Relaxed structures from a DFT study of the reaction OH* + EtOH → OEt* + H2O (surface group's replacement) on hydroxylated bixbyite In2O3(111), with 3.4 bridging OH per nm²

They can include metastable forms and reference structures, such as a clean host or a free molecule. Learned potentials proposed many of the starting structures, and made any amorphous part.

A slab (C2H18In48O79), relaxed in r2SCAN+rVV10 with the first 49 atoms held:
147
Lattice="14.3236 0 0 -7.1618 12.4046 0 0 0 27.5" pbc="T T F"
H 4.276 0.312 6.001
H 11.913 3.546 6
H 5.291 8.563 6
H 0.086 6.326 6.257
H -1.729 9.163 6.256
H 1.632 9.319 6.257
O 4.125 0.157 6.938
O 12.12 3.493 6.937
O 5.232 8.755 6.94
O -0.043 6.332 7.211
O 1.694 9.202 7.21
O -1.659 9.272 7.21
O 3.449 5.996 7.621
O -3.697 6.417 7.621
O 0.241 12.394 7.621
O 8.838 3.029 7.812
O 5.363 3.233 7.812
O 7.277 6.14 7.812
O 10.528 0.131 7.859
O 2.008 3.218 7.858
O 8.942 9.053 7.859
In -1.904 5.331 8.169
In 3.492 8.091 8.17
In -1.595 11.385 8.169
In 3.666 1.933 8.328
In 7.031 1.986 8.265
In 10.812 2.209 8.328
In 9.084 5.096 8.264
In 5.364 5.319 8.264
In 7 8.26 8.328
In -0.003 8.269 8.389
In 1.7 5.216 8.525
In -3.497 8.32 8.525
In 1.79 11.269 8.525
In 0.347 2.245 8.673
In -5.394 10.978 8.673
In 5.04 11.583 8.672
O 1.87 0.644 8.817
O 12.826 1.298 8.816
O 6.782 10.46 8.818
O -0.257 4.351 9.133
O 3.517 10.007 9.134
O -3.268 10.448 9.133
O 5.279 0.783 9.196
O 11.002 4.181 9.196
O 5.197 7.437 9.195
O -1.653 7.294 9.305
O 1.667 7.327 9.305
O -0.021 10.185 9.306
O 7.318 2.257 10.321
O 5.458 4.942 10.323
O 8.724 5.215 10.33
O 10.553 1.845 10.524
O 3.477 2.343 10.522
O 7.448 8.218 10.526
O 1.938 4.881 10.688
O -3.907 8.279 10.689
O 1.964 11.64 10.696
O 0.291 2.021 10.848
O -5.561 11.139 10.849
O 5.252 11.645 10.853
In 2.055 0.871 11.167
In 5.407 1.293 11.197
In 12.538 1.345 11.161
In 10.507 4.054 11.205
In 5.566 7.072 11.203
In 6.883 10.188 11.165
In 0.002 4.141 11.314
In -3.579 10.332 11.313
In 3.563 10.325 11.336
In 7.165 4.138 11.364
In 3.82 4.219 11.448
In 8.76 1.2 11.451
In 1.791 6.928 11.46
In 8.905 6.99 11.462
In -2.054 7.397 11.454
In 0.276 10.484 11.465
O -0.29 6.253 11.779
O 1.897 9.013 11.808
O -1.607 9.53 11.767
O -1.931 3.385 11.949
O 5.194 9.041 11.942
O -3.268 12.385 11.946
O 6.871 0.071 12.1
O 10.85 5.933 12.135
O 3.77 6.405 12.111
O 5.608 3.041 12.373
O 8.893 3.327 12.372
O 6.996 6.035 12.378
O 12.651 0.941 13.306
O 1.646 0.977 13.313
O 7.18 10.48 13.315
O 3.332 4.054 13.449
O 9.132 0.836 13.46
O 0.269 3.945 13.494
O 9.028 7.484 13.463
O -3.875 10.196 13.493
O 3.597 10.646 13.541
O 0.371 10.269 13.74
O 1.502 6.948 13.822
O -1.853 7.631 13.811
In -0.348 6.034 13.957
In 2.086 9.047 14.037
In -1.746 9.699 13.95
In -1.688 3.056 14.109
In 5.373 9.392 14.101
In -3.68 12.338 14.107
In 7.159 12.4 14.213
In 7.293 0.032 14.271
In 3.528 6.024 14.305
In -3.664 6.352 14.327
In 10.853 0.182 14.434
In 8.969 2.96 14.44
In 5.238 3.152 14.443
In 1.897 2.926 14.459
In 7.289 6.286 14.451
In 8.761 9.293 14.468
O 3.852 8.074 14.717
O -2.005 5.054 14.778
O -1.791 11.624 14.776
O 7.063 2.12 14.894
O 8.968 5.049 14.894
O 5.491 5.209 14.894
O 3.68 1.83 15.041
O 10.892 2.262 15.04
O 6.932 8.298 15.056
O 0.025 1.938 15.402
O -5.498 11.407 15.405
O 5.464 11.482 15.415
O 2.216 4.741 15.719
O -4.107 8.119 15.706
O 1.9 12.047 15.829
O 1.604 9.546 16.186
H 1.701 10.56 16.158
H -0.114 1.95 16.354
H 5.534 11.385 16.37
H -5.416 11.525 16.357
H 8.974 0.22 16.594
H 2.503 4.634 16.631
H -4.253 7.957 16.642
H 1.842 6.991 16.799
H 3.407 8.93 17.013
C 2.353 9.018 17.294
C 1.791 7.666 17.656
H 0.748 7.749 17.966
H 2.258 9.721 18.129
H 2.363 7.222 18.473

A slab (C2H18In48O79), relaxed in r2SCAN+rVV10 with the first 49 atoms held:
147
Lattice="14.3236 0 0 -7.1618 12.4046 0 0 0 27.5" pbc="T T F"
H 4.276 0.312 6.001
H 11.913 3.546 6
H 5.291 8.563 6
H 0.086 6.326 6.257
H -1.729 9.163 6.256
H 1.632 9.319 6.257
O 4.125 0.157 6.938
O 12.12 3.493 6.937
O 5.232 8.755 6.94
O -0.043 6.332 7.211
O 1.694 9.202 7.21
O -1.659 9.272 7.21
O 3.449 5.996 7.621
O -3.697 6.417 7.621
O 0.241 12.394 7.621
O 8.838 3.029 7.812
O 5.363 3.233 7.812
O 7.277 6.14 7.812
O 10.528 0.131 7.859
O 2.008 3.218 7.858
O 8.942 9.053 7.859
In -1.904 5.331 8.169
In 3.492 8.091 8.17
In -1.595 11.385 8.169
In 3.666 1.933 8.328
In 7.031 1.986 8.265
In 10.812 2.209 8.328
In 9.084 5.096 8.264
In 5.364 5.319 8.264
In 7 8.26 8.328
In -0.003 8.269 8.389
In 1.7 5.216 8.525
In -3.497 8.32 8.525
In 1.79 11.269 8.525
In 0.347 2.245 8.673
In -5.394 10.978 8.673
In 5.04 11.583 8.672
O 1.87 0.644 8.817
O 12.826 1.298 8.816
O 6.782 10.46 8.818
O -0.257 4.351 9.133
O 3.517 10.007 9.134
O -3.268 10.448 9.133
O 5.279 0.783 9.196
O 11.002 4.181 9.196
O 5.197 7.437 9.195
O -1.653 7.294 9.305
O 1.667 7.327 9.305
O -0.021 10.185 9.306
O 7.319 2.258 10.321
O 5.458 4.943 10.323
O 8.725 5.215 10.33
O 10.553 1.845 10.525
O 3.477 2.344 10.522
O 7.449 8.218 10.525
O 1.938 4.881 10.688
O -3.907 8.279 10.689
O 1.964 11.64 10.696
O 0.291 2.021 10.848
O -5.561 11.139 10.849
O 5.252 11.645 10.853
In 2.055 0.871 11.167
In 5.407 1.293 11.197
In 12.537 1.345 11.162
In 10.507 4.054 11.205
In 5.566 7.071 11.203
In 6.883 10.187 11.164
In 0.002 4.141 11.314
In -3.58 10.331 11.313
In 3.563 10.325 11.336
In 7.165 4.137 11.364
In 3.82 4.219 11.449
In 8.759 1.2 11.452
In 1.791 6.928 11.46
In 8.905 6.99 11.462
In -2.054 7.396 11.454
In 0.276 10.485 11.464
O -0.291 6.253 11.779
O 1.897 9.012 11.807
O -1.607 9.53 11.767
O -1.932 3.385 11.949
O 5.194 9.04 11.942
O -3.268 12.385 11.946
O 6.872 0.073 12.1
O 10.85 5.932 12.135
O 3.77 6.406 12.111
O 5.607 3.041 12.373
O 8.892 3.325 12.372
O 6.997 6.036 12.377
O 12.651 0.941 13.307
O 1.647 0.977 13.312
O 7.181 10.479 13.315
O 9.132 0.835 13.462
O 0.269 3.945 13.494
O 3.332 4.056 13.45
O 9.028 7.483 13.463
O -3.874 10.196 13.493
O 3.597 10.645 13.54
O 0.371 10.271 13.737
O 1.503 6.948 13.82
O -1.853 7.631 13.812
In -1.744 9.699 13.949
In -0.347 6.034 13.957
In 2.085 9.047 14.034
In -1.688 3.057 14.11
In 5.373 9.391 14.101
In -3.679 12.338 14.107
In 7.16 12.4 14.213
In 7.294 0.032 14.271
In 3.529 6.025 14.306
In -3.663 6.352 14.328
In 10.855 0.182 14.434
In 8.969 2.959 14.44
In 5.238 3.153 14.443
In 1.897 2.925 14.46
In 7.291 6.285 14.45
In 8.761 9.293 14.467
O 3.851 8.075 14.722
O -2.003 5.056 14.782
O -1.791 11.623 14.776
O 7.063 2.119 14.894
O 8.969 5.048 14.893
O 5.492 5.209 14.895
O 3.681 1.83 15.04
O 10.893 2.262 15.04
O 6.932 8.297 15.055
O 0.027 1.937 15.402
O -5.497 11.407 15.405
O 5.466 11.481 15.414
O 2.216 4.742 15.719
O -4.107 8.119 15.706
O 1.902 12.039 15.829
O 1.582 9.541 16.177
H 1.692 10.554 16.154
H -0.109 1.948 16.355
H 5.537 11.38 16.369
H -5.415 11.526 16.357
H 8.978 0.204 16.602
H 2.496 4.637 16.632
H -4.255 7.958 16.642
H 1.761 6.97 16.818
H 3.349 8.877 17.041
C 2.293 8.996 17.301
C 1.683 7.663 17.659
H 0.629 7.777 17.916
H 2.201 9.706 18.13
H 2.203 7.225 18.513

A slab (C2H18In48O79), relaxed in r2SCAN+rVV10 with the first 49 atoms held:
147
Lattice="14.3236 0 0 -7.1618 12.4046 0 0 0 27.5" pbc="T T F"
H 4.276 0.312 6.001
H 11.913 3.546 6
H 5.291 8.563 6
H 0.086 6.326 6.257
H -1.729 9.163 6.256
H 1.632 9.319 6.257
O 4.125 0.157 6.938
O 12.12 3.493 6.937
O 5.232 8.755 6.94
O -0.043 6.332 7.211
O 1.694 9.202 7.21
O -1.659 9.272 7.21
O 3.449 5.996 7.621
O -3.697 6.417 7.621
O 0.241 12.394 7.621
O 8.838 3.029 7.812
O 5.363 3.233 7.812
O 7.277 6.14 7.812
O 10.528 0.131 7.859
O 2.008 3.218 7.858
O 8.942 9.053 7.859
In -1.904 5.331 8.169
In 3.492 8.091 8.17
In -1.595 11.385 8.169
In 3.666 1.933 8.328
In 7.031 1.986 8.265
In 10.812 2.209 8.328
In 9.084 5.096 8.264
In 5.364 5.319 8.264
In 7 8.26 8.328
In -0.003 8.269 8.389
In 1.7 5.216 8.525
In -3.497 8.32 8.525
In 1.79 11.269 8.525
In 0.347 2.245 8.673
In -5.394 10.978 8.673
In 5.04 11.583 8.672
O 1.87 0.644 8.817
O 12.826 1.298 8.816
O 6.782 10.46 8.818
O -0.257 4.351 9.133
O 3.517 10.007 9.134
O -3.268 10.448 9.133
O 5.279 0.783 9.196
O 11.002 4.181 9.196
O 5.197 7.437 9.195
O -1.653 7.294 9.305
O 1.667 7.327 9.305
O -0.021 10.185 9.306
O 7.317 2.256 10.322
O 5.457 4.942 10.324
O 8.724 5.213 10.33
O 10.552 1.845 10.525
O 3.478 2.344 10.524
O 7.449 8.218 10.525
O 1.937 4.881 10.688
O -3.907 8.278 10.688
O 1.964 11.641 10.696
O 0.292 2.02 10.848
O -5.561 11.14 10.849
O 5.252 11.646 10.852
In 2.056 0.872 11.169
In 5.407 1.293 11.198
In 12.537 1.345 11.161
In 10.506 4.052 11.205
In 5.563 7.073 11.205
In 6.884 10.187 11.165
In 0.002 4.139 11.312
In -3.581 10.332 11.31
In 3.565 10.325 11.334
In 7.163 4.138 11.365
In 8.759 1.199 11.452
In 3.819 4.221 11.453
In 1.791 6.93 11.461
In 8.903 6.99 11.461
In -2.055 7.393 11.452
In 0.278 10.481 11.464
O -0.29 6.251 11.777
O 1.9 9.015 11.805
O -1.608 9.528 11.76
O -1.932 3.384 11.949
O 5.196 9.044 11.941
O -3.266 12.384 11.949
O 6.871 0.068 12.103
O 10.85 5.931 12.134
O 3.767 6.403 12.11
O 5.606 3.042 12.376
O 8.891 3.325 12.373
O 6.995 6.037 12.378
O 12.653 0.941 13.306
O 1.649 0.978 13.314
O 7.185 10.48 13.314
O 9.131 0.836 13.463
O 0.269 3.942 13.491
O 3.332 4.059 13.457
O 9.032 7.483 13.462
O -3.874 10.196 13.49
O 3.596 10.651 13.539
O 0.366 10.26 13.74
O 1.494 6.962 13.823
O -1.853 7.628 13.811
In -1.753 9.697 13.935
In -0.345 6.028 13.953
In 2.101 9.054 14.036
In -1.687 3.053 14.109
In 5.379 9.395 14.106
In -3.678 12.339 14.11
In 7.163 12.4 14.213
In 7.295 0.029 14.271
In 3.522 6.031 14.315
In -3.663 6.35 14.325
In 10.855 0.182 14.433
In 8.968 2.96 14.441
In 5.237 3.156 14.447
In 1.898 2.929 14.465
In 7.287 6.286 14.452
In 8.765 9.292 14.467
O 3.862 8.075 14.692
O -2.003 5.052 14.779
O -1.79 11.615 14.787
O 7.062 2.117 14.895
O 8.968 5.048 14.893
O 5.491 5.211 14.896
O 3.681 1.831 15.044
O 10.891 2.259 15.042
O 6.941 8.299 15.057
O 0.025 1.938 15.403
O -5.491 11.407 15.404
O 5.468 11.479 15.409
O 2.195 4.76 15.709
O -4.098 8.12 15.712
O 1.89 12.029 15.831
O 1.694 9.519 16.225
H 1.77 10.535 16.207
H -0.117 1.947 16.355
H 0.161 8.176 16.361
H -0.344 9.88 16.421
H 5.527 11.359 16.363
H -5.412 11.524 16.356
H 8.982 0.208 16.595
H 2.427 4.696 16.64
H -4.293 7.934 16.635
C 0.415 9.162 16.764
C 0.458 9.123 18.275
H 1.211 8.412 18.616
H -0.514 8.827 18.673
H 0.705 10.108 18.677

A slab (C2H18In48O79), relaxed in r2SCAN+rVV10 with the first 49 atoms held:
147
Lattice="14.3236 0 0 -7.1618 12.4046 0 0 0 27.5" pbc="T T F"
H 4.276 0.312 6.001
H 11.913 3.546 6
H 5.291 8.563 6
H 0.086 6.326 6.257
H -1.729 9.163 6.256
H 1.632 9.319 6.257
O 4.125 0.157 6.938
O 12.12 3.493 6.937
O 5.232 8.755 6.94
O -0.043 6.332 7.211
O 1.694 9.202 7.21
O -1.659 9.272 7.21
O 3.449 5.996 7.622
O -3.696 6.416 7.621
O 0.241 12.394 7.621
O 8.838 3.029 7.812
O 5.363 3.233 7.812
O 7.277 6.14 7.812
O 10.528 0.13 7.859
O 2.008 3.218 7.858
O 8.942 9.052 7.859
In -1.904 5.331 8.169
In 3.492 8.091 8.17
In -1.595 11.385 8.169
In 3.666 1.933 8.328
In 7.031 1.986 8.265
In 10.812 2.209 8.328
In 9.084 5.096 8.264
In 5.364 5.319 8.264
In 7 8.26 8.328
In -0.003 8.269 8.389
In 1.7 5.216 8.525
In -3.497 8.32 8.525
In 1.79 11.269 8.525
In 0.347 2.245 8.673
In -5.394 10.978 8.673
In 5.04 11.583 8.672
O 1.87 0.644 8.817
O 12.826 1.298 8.816
O 6.782 10.46 8.818
O -0.257 4.351 9.133
O 3.517 10.007 9.134
O -3.268 10.448 9.133
O 5.279 0.783 9.196
O 11.002 4.181 9.196
O 5.198 7.437 9.195
O -1.653 7.294 9.305
O 1.667 7.327 9.305
O -0.021 10.185 9.306
O 7.318 2.257 10.321
O 5.458 4.942 10.323
O 8.724 5.215 10.33
O 10.552 1.845 10.524
O 3.477 2.343 10.522
O 7.448 8.218 10.526
O 1.938 4.881 10.688
O -3.906 8.28 10.689
O 1.964 11.64 10.696
O 0.291 2.021 10.848
O -5.561 11.138 10.849
O 5.252 11.645 10.853
In 2.055 0.871 11.166
In 5.407 1.293 11.197
In 12.537 1.345 11.161
In 10.507 4.054 11.205
In 5.566 7.072 11.203
In 6.883 10.188 11.164
In 0.002 4.141 11.313
In -3.579 10.332 11.313
In 3.563 10.325 11.336
In 7.165 4.138 11.364
In 3.82 4.219 11.448
In 8.759 1.2 11.451
In 1.791 6.928 11.46
In 8.905 6.991 11.462
In -2.054 7.397 11.455
In 0.276 10.483 11.466
O -0.29 6.253 11.778
O 1.897 9.014 11.808
O -1.606 9.53 11.768
O -1.931 3.385 11.947
O 5.194 9.042 11.94
O -3.268 12.385 11.946
O 6.871 0.07 12.101
O 10.849 5.934 12.135
O 3.77 6.404 12.11
O 5.607 3.041 12.374
O 8.892 3.326 12.372
O 6.994 6.035 12.379
O 12.651 0.941 13.305
O 1.646 0.976 13.312
O 7.181 10.48 13.314
O 3.332 4.054 13.449
O 9.131 0.837 13.46
O 0.269 3.944 13.493
O 9.027 7.485 13.463
O -3.874 10.196 13.492
O 3.597 10.647 13.541
O 0.371 10.268 13.745
O 1.501 6.948 13.822
O -1.852 7.631 13.812
In -0.349 6.033 13.957
In 2.087 9.047 14.039
In -1.745 9.699 13.951
In -1.688 3.055 14.107
In 5.374 9.393 14.099
In -3.68 12.338 14.107
In 7.159 12.4 14.212
In 7.293 0.032 14.272
In 3.527 6.023 14.305
In -3.665 6.352 14.327
In 10.853 0.183 14.434
In 8.969 2.961 14.44
In 5.237 3.153 14.444
In 1.896 2.925 14.459
In 7.287 6.286 14.452
In 8.761 9.293 14.468
O 3.854 8.073 14.712
O -2.007 5.052 14.774
O -1.792 11.624 14.776
O 7.062 2.12 14.894
O 8.966 5.049 14.893
O 5.488 5.21 14.901
O 3.68 1.83 15.041
O 10.892 2.262 15.04
O 6.931 8.299 15.056
O 0.025 1.937 15.401
O -5.498 11.406 15.404
O 5.466 11.481 15.414
O 2.213 4.74 15.716
O -4.106 8.119 15.705
O 1.9 12.051 15.829
O 1.626 9.547 16.195
H 1.71 10.562 16.162
H -0.114 1.951 16.354
H 5.54 11.385 16.369
H -5.416 11.524 16.356
H 8.974 0.225 16.594
H 2.492 4.638 16.631
H -4.247 7.96 16.643
H 1.936 7.008 16.775
H 3.463 8.987 16.988
C 2.412 9.037 17.287
C 1.903 7.664 17.647
H 0.872 7.714 18.004
H 2.306 9.731 18.128
H 2.524 7.221 18.429

A slab (C2H16In48O78), relaxed in r2SCAN+rVV10 with the first 49 atoms held:
144
Lattice="14.3236 0 0 -7.1618 12.4046 0 0 0 27.5" pbc="T T F"
H 4.276 0.312 6.001
H 11.913 3.546 6
H 5.291 8.563 6
H 0.086 6.326 6.257
H -1.729 9.163 6.256
H 1.632 9.319 6.257
O 4.125 0.157 6.938
O 12.12 3.493 6.937
O 5.232 8.755 6.94
O -0.043 6.332 7.211
O 1.694 9.202 7.21
O -1.659 9.272 7.21
O 3.449 5.996 7.621
O -3.697 6.417 7.621
O 0.241 12.394 7.621
O 8.838 3.029 7.812
O 5.363 3.233 7.812
O 7.277 6.14 7.812
O 10.528 0.131 7.859
O 2.008 3.218 7.858
O 8.942 9.053 7.859
In -1.904 5.331 8.169
In 3.492 8.091 8.17
In -1.595 11.385 8.169
In 3.666 1.933 8.328
In 7.031 1.986 8.265
In 10.812 2.209 8.328
In 9.084 5.096 8.264
In 5.364 5.319 8.264
In 7 8.26 8.328
In -0.003 8.269 8.389
In 1.7 5.216 8.525
In -3.497 8.32 8.525
In 1.79 11.269 8.525
In 0.347 2.245 8.673
In -5.394 10.978 8.673
In 5.04 11.583 8.672
O 1.87 0.644 8.817
O 12.826 1.298 8.816
O 6.782 10.46 8.818
O -0.257 4.351 9.133
O 3.517 10.007 9.134
O -3.268 10.448 9.133
O 5.279 0.783 9.196
O 11.002 4.181 9.196
O 5.197 7.437 9.195
O -1.653 7.294 9.305
O 1.667 7.327 9.305
O -0.021 10.185 9.306
O 7.313 2.245 10.329
O 5.448 4.945 10.328
O 8.718 5.209 10.328
O 10.551 1.842 10.525
O 3.479 2.343 10.525
O 7.449 8.216 10.525
O 1.941 4.883 10.689
O -3.907 8.279 10.69
O 1.958 11.645 10.69
O 0.291 2.021 10.847
O -5.56 11.139 10.848
O 5.263 11.646 10.846
In 2.056 0.873 11.168
In 5.414 1.282 11.206
In 12.536 1.345 11.167
In 10.501 4.048 11.206
In 5.563 7.07 11.205
In 6.887 10.184 11.168
In 0 4.139 11.312
In -3.581 10.332 11.313
In 3.574 10.336 11.311
In 7.16 4.133 11.367
In 8.759 1.198 11.463
In 3.817 4.217 11.461
In 1.785 6.928 11.455
In 8.902 6.986 11.462
In -2.059 7.392 11.455
In 0.265 10.487 11.455
O -0.293 6.251 11.774
O 1.89 9.027 11.774
O -1.607 9.53 11.774
O -1.933 3.386 11.946
O 5.194 9.036 11.945
O -3.266 12.384 11.948
O 6.873 0.046 12.132
O 10.841 5.929 12.132
O 3.763 6.426 12.132
O 5.596 3.041 12.374
O 8.887 3.327 12.377
O 6.994 6.032 12.376
O 12.646 0.938 13.31
O 1.649 0.979 13.313
O 7.181 10.483 13.313
O 9.128 0.846 13.466
O 0.267 3.945 13.488
O 3.325 4.074 13.463
O 9.023 7.484 13.464
O -3.883 10.2 13.491
O 3.614 10.663 13.483
O 1.489 6.983 13.806
O -1.866 7.621 13.805
O 0.363 10.2 13.807
In -0.346 6.032 13.955
In 2.109 9.095 13.953
In -1.772 9.686 13.956
In -1.692 3.054 14.107
In 5.361 9.41 14.108
In -3.674 12.343 14.11
In 14.32 -0.001 14.21
In 7.327 0.002 14.323
In 3.497 6.056 14.326
In 10.652 6.344 14.327
In 5.232 3.167 14.447
In 7.283 6.285 14.449
In 10.836 0.175 14.457
In 1.893 2.932 14.462
In 8.961 2.95 14.452
In 8.75 9.295 14.463
O -2.004 5.055 14.775
O 3.782 8.145 14.778
O -1.785 11.61 14.779
O 7.047 2.121 14.89
O 8.958 5.048 14.893
O 5.467 5.237 14.891
O 3.675 1.837 15.04
O 10.894 2.27 15.036
O 6.911 8.298 15.04
O 0.024 1.94 15.401
O -5.502 11.407 15.404
O 5.46 11.461 15.407
O 2.173 4.781 15.698
O -4.112 8.128 15.699
O 1.933 11.898 15.693
H -0.119 1.95 16.353
H 5.526 11.341 16.36
H -5.426 11.523 16.357
H 2.361 4.744 16.64
H -4.243 7.98 16.64
C 1.864 11.889 17.108
H 8.035 1.388 17.306
H 9.801 1.479 17.393
H 0.992 11.297 17.422
H 2.75 11.375 17.511
C 8.93 0.886 17.685
H 8.876 0.861 18.777

A slab (C2H16In48O78), relaxed in r2SCAN+rVV10 with the first 49 atoms held:
144
Lattice="14.3236 0 0 -7.1618 12.4046 0 0 0 27.5" pbc="T T F"
H 4.276 0.312 6.001
H 11.913 3.546 6
H 5.291 8.563 6
H 0.086 6.326 6.257
H -1.729 9.163 6.256
H 1.632 9.319 6.257
O 4.125 0.157 6.938
O 12.12 3.493 6.937
O 5.232 8.755 6.94
O -0.043 6.332 7.211
O 1.694 9.202 7.21
O -1.659 9.272 7.21
O 3.449 5.996 7.621
O -3.697 6.417 7.621
O 0.241 12.394 7.621
O 8.838 3.029 7.812
O 5.363 3.233 7.812
O 7.277 6.14 7.812
O 10.528 0.131 7.859
O 2.008 3.218 7.858
O 8.942 9.053 7.859
In -1.904 5.331 8.169
In 3.492 8.091 8.17
In -1.595 11.385 8.169
In 3.666 1.933 8.328
In 7.031 1.986 8.265
In 10.812 2.209 8.328
In 9.084 5.096 8.264
In 5.364 5.319 8.264
In 7 8.26 8.328
In -0.003 8.269 8.389
In 1.7 5.216 8.525
In -3.497 8.32 8.525
In 1.79 11.269 8.525
In 0.347 2.245 8.673
In -5.394 10.978 8.673
In 5.04 11.583 8.672
O 1.87 0.644 8.817
O 12.826 1.298 8.816
O 6.782 10.46 8.818
O -0.257 4.351 9.133
O 3.517 10.007 9.134
O -3.268 10.448 9.133
O 5.279 0.783 9.196
O 11.002 4.181 9.196
O 5.197 7.437 9.195
O -1.653 7.294 9.305
O 1.667 7.327 9.305
O -0.021 10.185 9.306
O 7.312 2.245 10.329
O 5.448 4.945 10.328
O 8.718 5.21 10.328
O 10.55 1.842 10.526
O 3.479 2.344 10.525
O 7.449 8.216 10.525
O 1.941 4.883 10.69
O -3.907 8.279 10.69
O 1.957 11.645 10.691
O 0.291 2.021 10.847
O -5.56 11.139 10.848
O 5.263 11.647 10.846
In 2.056 0.873 11.167
In 5.415 1.283 11.206
In 12.536 1.345 11.166
In 10.501 4.048 11.206
In 5.563 7.069 11.205
In 6.886 10.183 11.168
In 0.001 4.139 11.312
In -3.582 10.332 11.313
In 3.575 10.337 11.31
In 7.16 4.133 11.367
In 8.758 1.198 11.465
In 3.818 4.217 11.463
In 1.786 6.927 11.455
In 8.902 6.986 11.462
In -2.059 7.392 11.455
In 0.265 10.488 11.455
O -0.293 6.251 11.774
O 1.891 9.027 11.772
O -1.607 9.53 11.774
O -1.933 3.386 11.945
O 5.194 9.036 11.945
O -3.265 12.383 11.947
O 6.874 0.048 12.133
O 10.841 5.93 12.132
O 3.763 6.426 12.133
O 5.597 3.042 12.376
O 8.887 3.327 12.377
O 6.994 6.032 12.376
O 12.649 0.941 13.31
O 1.65 0.98 13.311
O 7.181 10.483 13.313
O 9.13 0.844 13.467
O 0.266 3.946 13.489
O 3.325 4.074 13.464
O 9.022 7.484 13.464
O -3.884 10.199 13.489
O 3.616 10.663 13.484
O 1.489 6.983 13.806
O -1.865 7.622 13.806
O 0.362 10.201 13.803
In 2.109 9.094 13.948
In -0.347 6.032 13.954
In -1.772 9.686 13.956
In -1.693 3.055 14.107
In 5.361 9.41 14.108
In -3.675 12.344 14.108
In 14.322 -0.001 14.21
In 7.327 0.004 14.325
In 3.497 6.056 14.328
In 10.652 6.345 14.327
In 5.234 3.166 14.449
In 7.283 6.285 14.449
In 10.84 0.178 14.457
In 1.893 2.932 14.463
In 8.962 2.95 14.452
In 8.75 9.296 14.463
O -2.004 5.056 14.776
O 3.779 8.147 14.781
O -1.788 11.611 14.779
O 7.05 2.12 14.891
O 8.958 5.047 14.892
O 5.467 5.237 14.892
O 3.676 1.838 15.04
O 10.893 2.27 15.035
O 6.91 8.298 15.04
O 0.029 1.939 15.402
O -5.501 11.407 15.403
O 5.461 11.462 15.407
O 2.173 4.783 15.699
O -4.111 8.128 15.699
O 1.937 11.921 15.689
H -0.114 1.949 16.354
H 5.529 11.347 16.361
H -5.427 11.523 16.356
H 2.367 4.743 16.64
H -4.24 7.982 16.64
H 0.772 9.821 16.922
H -0.263 11.25 17.073
C 1.855 11.684 17.079
C 0.673 10.794 17.412
H 2.782 11.201 17.423
H 8.927 0.23 17.626
H 0.597 10.627 18.49
